Formula; System; Functional; Remark; Result
bare MgO(100); "C atom (in C5H7O2; bonded to 3 H and C; one of 2 alike) of reacted acetylacetone (enol) (split into C5H7O2 (on Mg) and H (on O)), coverage 0.71 per nm²"; HSE06 ΔSCF on r2SCAN+rVV10 geometries; "not checked against measurements; other products may be lower"; core-level C 1s binding-energy shift relative to C bonded to 3 H and C in gaseous Hacac, a mean over 2 such atoms -1.53 eV
amorphous Al2O3 with 7.2 OH per nm²; "C atom (in a molecule with no bond to the surface; bonded to 3 C and Ru; one of 2 alike) of intact adsorbed tricarbonyl(2,3-dimethylbutadiene)ruthenium, coverage 0.90 per nm²"; HSE06 ΔSCF on r2SCAN+rVV10 geometries; "not checked against measurements; one small patch, and a learned potential made the glass; the surface is metastable, as it has a lower form"; core-level C 1s binding-energy shift (relative to C bonded to 3 C and Ru in gaseous Ru(dmbd)(CO)3) -0.45 eV